Computed values

tetragonal Ni₂GaAl (P4/mmm, tetragonal) by r²SCAN => crystallographic density D_x 7.519 g/cm³, average nearest-neighbor distance ⟨d_NN⟩ 2.485 Å, a-axis lattice constant 2.891 Å, c-axis length 5.658 Å, shortest interatomic distance involving Ni 2.484 Å
CsRbS2 (Imm2) by PBEsol => transverse sound velocity v_t of the polycrystalline aggregate 1.242 km s⁻¹, Θ_D (elastic) 123.0 K
orthorhombic TaTiCN (Pmm2, orthorhombic) by PBEsol => incompressibility 275 GPa
L12 PdCu₃ (Pm-3m, cubic), at 3 GPa by LDA (remark: without LO-TO splitting) => top zone-centre optical mode 268 cm-1
cubic CoSnSi (F-43m, cubic) by LDA => volume 15.4 Å³/atom
orthorhombic Li₅NBr₂ (Immm, orthorhombic), at 4 GPa by PBEsol => calculated E_g^dir 2.477 eV
trigonal HfZrTiN₃ (P-3m1, trigonal) by r²SCAN => density of states within about 0.4 eV of the Fermi energy 0.338 states/eV per atom
Sr4TeSe3 (R-3m) by MN15 => calculated band gap 3.61 eV
GeSi4C5 (R3m) by PBEsol => incompressibility 214 GPa
monoclinic MgY₄Se₇ (Cm, monoclinic), +2% strain applied along the [010] axis by r²SCAN (remark: doubtful: the cells may differ in a second way, such as a distortion that only some of them made, so their differences needn't come from the stated change) => one-third of the trace of the high-frequency dielectric tensor 7.162
monoclinic WHfSi₂ (P2₁/m, monoclinic) by optB88-vdW => density of states within about 0.2 eV of the Fermi energy 0.325 states/eV per atom
MgSc2HfO6 (R-3) by r²SCAN => harmonic average of the effective mass of holes over crystal directions 2.933 m_0, Hill-averaged shear modulus G_H 78.00 GPa, VRH-averaged elastic modulus E 195.0 GPa, elastic stiffness coefficient c11 361.7 GPa, elastic stiffness coefficient c12 124.9 GPa
tetragonal HfTiSi₂S₈ (I-4m2, tetragonal), -1.5% strain applied along the [100] axis by PBEsol (remark: doubtful) => static dielectric constant ε_0 18.5
cubic V₂MoMn (F-43m, cubic) by mBEEF => density of states within about 0.2 eV of the Fermi energy 0.627 states/eV per atom, mean carrier speed at the Fermi energy 4.649 10⁵ m/s
tetragonal Ti₈Fe₂ZnCd (I4/mmm, tetragonal), +1.5% strain along [001], no Poisson relaxation by vdW-DF-cx => density of states within about 0.4 eV of the Fermi energy 0.850 states/eV per atom
cubic ScZrW₄ (F-43m, cubic), -2.25% biaxial (111) strain at constant perpendicular cell length by r²SCAN => density of states within about 0.2 eV of the Fermi energy 0.615 states/eV per atom, E_strain 29.09 meV atom⁻¹, mean biaxial stress (tension positive) -11.94 GPa